According to DFT (PBEsol), the (11-20) surface of Hf4SbAsP2 in P-6m2 (9.3 Å film) has a work function of 4.0 eV.